Calculated properties

Compound  Space group  Case  experiment  Theory  Remark  Result
Ga2AlP2As  P3m1  Se substituting for As, 1 in 4  -  PBEsol+D3  doubtful: it includes the strain energy of another functional's geometry  substitution energy 0.26 eV
YSc3AlN5  #8  N(i)⁰ defect, 30-atom supercell, elemental reference states  -  TPSS  doubtful: it includes the strain energy of another functional's geometry  defect formation energy 2.06 eV
Sb2SeTe2  -  freestanding sheet  -  rSCAN  doubtful  ionization potential 5.62 eV
Ba2SrTi3O9  #65  -  -  PBE  -  lattice constant a 5.662 Å; lattice constant b 16.96 Å; lattice constant c 4.000 Å; density 5.617 g/cm³; mean distance to the nearest neighbour 2.158 Å; mean distance from Ti to its 6 nearest neighbours 2.001 Å
CrPtTe2  #164  -  -  PBE  -  density of states within about 0.2 eV of the Fermi level 0.636 states/eV per atom; mean Fermi velocity 4.867 10⁵ m/s; spin polarisation near the Fermi level 5.84 %; largest spin moment on one atom 2.861 μB
2H-SnS2  P-3m1  sheet, 3 layers  bulk SnS2 (CdI2 type, P-3m1): smallest direct gap 2.88 eV (single crystal, forbidden direct transitions, optical absorption)  PBEsol+SOC  -  calculated smallest direct gap 1.641 eV
TiPdSi (110)  #216  10.3 Å thick film  -  PBE  -  electron affinity 3.97 eV
CuAgO  #67  -  -  PBE  -  energy of formation -0.27 eV per atom
HfSn2S4Se2  -  sheet  -  PBE  -  lattice constant a 3.731 Å; lattice constant b 19.54 Å; height between the outermost atoms 3.199 Å
YSc2InN4  #119  v(In)⁰ defect, supercell size: 32 atoms  -  HSE06  doubtful  net spin moment of the cell 0.252 μB; largest spin moment on one atom 0.123 μB
GST124 (GeSb2Te4)  #166  -  -  PBEsol  -  density of states within about 0.4 eV of the Fermi level 0.434 states/eV per atom
SnSi5 (11-20)  #156  hydrogen-terminated film, 7.9 Å thick  -  PBEsol  -  ionization potential 4.67 eV